Computed values

When cubic Ti-Mn-Ir-Sn compound TiMnIrSn [F-43m] is calculated with PBE0, the calculated bandgap energy is 2.0 eV.